Computed values

We ran HSE06 on double perovskite O₆SbSr₂Y and found that its theoretical min. direct gap is 5.85 eV. When Ga₃InAs₄ under +1.5% strain is calculated with PBEsol, the mixing energy relative to the binary end members is 17.3 meV atom⁻¹.